DFT results

According to PBE, VTiCr$_4$C$_4$ (space group C2/m, monoclinic) has a calculated density of 6.038 g/cm3, a mean NN distance of 1.976 angstrom, a unit-cell parameter a of 13.62 angstrom, a b-axis lattice constant of 2.887 angstrom, a cell parameter along the c axis of 5.002 angstrom and an angle between the a and c axes of the conventional cell of 97.04 degrees.